Computed values

Crystal  Symmetry  System  expt.  Theory  Remark  Result
Pd4Au3Ag2In3  P-3m1  -  -  SCAN  -  density of states within about 0.4 eV of the Fermi level 0.326 states/eV per atom
Sr2HfZrO6 (strontium hafnium zirconium oxide)  #123  at the lattice parameters of Ba2HfZrO6  -  revTPSS  -  calculated smallest direct gap 3.839 eV
TaWCo6  P4/mmm  +1.6% biaxial strain in the (001) plane  -  EAM (force field)  -  energy relative to the unstrained cell 0.768 meV/atom; mean in-plane stress, positive in tension 0.532 GPa
MnCoNi6 intermetallic  #166  -  -  PET-OMat-S (machine-learned potential)  -  lowest optical phonon at the zone centre (negative if imaginary) 85.93 cm⁻¹
Mg5Co9P7 (magnesium cobalt phosphide)  #174  -  -  DFT (LDA)  doubtful: it includes the strain energy of another functional's geometry  formation energy -0.70 eV/atom
BaSrCu2O4 (barium strontium copper oxide)  #38  -  -  MACE-MPA-0 (machine-learned potential)  -  formation energy -1.80 eV/atom
Sn5S7Se3  #156  -  -  r2SCAN+D3(BJ)  -  electron effective mass 0.37 m_e
AgCuHgI4 (silver copper mercury iodide)  #16  -  -  GFN1-xTB (tight binding)  -  bulk modulus 17 GPa
Cd2ZnS2Se  #119  -  -  DFT (LDA)  -  volume 23.3 Å³/atom
Al4Se3S  #156  (0001) biaxial strain, ε = +0.8%  -  MACE-MPA-0+D3(BJ) (machine-learned potential)  -  volume 24.2 Å³/atom
Cs2Cd3As2Se  #191  -  -  PET-OMat-S+D3(BJ) (machine-learned potential)  -  formation energy 0.19 eV/atom
TaSi4C5  #156  -  -  DFT-PBE  -  volume 11.4 Å³/atom
Zr2SSe3  -  free-standing 2D crystal  -  DFT-r2SCAN  -  electron affinity 5.15 eV
Ta2In3 intermetallic  #83  -  -  PET-OMat-S (machine-learned potential)  -  bulk modulus 104 GPa
Sn3Pb3Si2 (tin lead silicide)  #156  -  -  DFT (LDA)  -  density of states within about 0.2 eV of the Fermi level 0.149 states/eV per atom
Hg2ZnCd3SSe5  #156  -  -  DFT-PBE  -  formation energy -0.47 eV/atom
Al3InN4 (aluminum indium nitride)  #139  -1.2% uniaxial deformation along [001]  -  DFT-PBEsol  -  electron effective mass 0.33 m_e
MgZn3S4  P3m1  +1.5% biaxial strain in the (0001) plane  -  DFT-PBEsol  -  lattice constant a 3.889 Å; lattice constant c 12.47 Å; density 3.546 g/cm³; mean distance to the nearest neighbour 2.340 Å; shortest distance from Mg to its first shell of neighbours 2.407 Å; longest distance from Mg to its first shell of neighbours 2.456 Å
CuTe (copper telluride)  -  free-standing 2D crystal  -  DFT-r2SCAN  -  density of states within about 0.2 eV of the Fermi level 0.338 states/eV per atom
PtNi2Fe3 intermetallic  #156  -  -  DFT-PBE  -  magnetic moment 1.65 μB/atom
8H-ZnS  #186  (0001) biaxial strain, ε = -1%  unstrained ZnS (8H, P63mc): band gap = 3.83 eV  PBEsol+D3(BJ)  -  calculated smallest direct gap 2.453 eV
C2Si  #156  -  -  DFT-PBE  -  volume 9.0 Å³/atom
Ni2H (nickel hydride)  #166  -0.5% uniaxial deformation along [0001]  -  DFT-PBE  -  mean transverse strain 0.152 %
CoNi3O4 (cobalt nickel oxide)  #10  -1.5% uniaxial deformation along [100]  -  DFT-PBEsol  -  longest distance from O to its first shell of neighbours 2.073 Å; mean transverse strain 0.579 %
ThAl intermetallic  #63  ε = +3.6% along [100], all other strain components zero  -  DFT-r2SCAN  without LO-TO splitting  highest zone-center phonon 329 cm-1
Cu3NbSe3S  #160  -  -  DFT-r2SCAN  -  electron effective mass 1.10 m_e
Pb3BrI5  #156  -  -  DFT (LDA)  -  electron effective mass 0.40 m_e
CoPt2Si6 (cobalt platinum silicide)  #71  -  -  MACE-MPA-0 (machine-learned potential)  -  shear modulus (Hill average) 29.72 GPa; Young's modulus (Hill average) 83.62 GPa
Hg2Zn3S4Se  #44  +4.5% [100]/[010] shear strain  -  DFT-PBEsol  -  mean distance to the nearest neighbour 2.388 Å; shortest distance from S to its first shell of neighbours 2.338 Å; longest distance from S to its first shell of neighbours 2.538 Å
Cd2SbI  R-3m  on the lattice of Cd2AsI  -  rev-vdW-DF2  -  density of states within about 0.2 eV of the Fermi level 0.295 states/eV per atom; mean Fermi velocity 7.728 10⁵ m/s
AlB2P2As  #44  -1% uniaxial deformation along [010]  -  DFT-PBEsol  -  longest distance from P to its first shell of neighbours 2.025 Å; mean transverse strain 0.156 %
IrCuAl6  P-6m2  -  -  DFT-PBE  -  volume 15.6 Å³/atom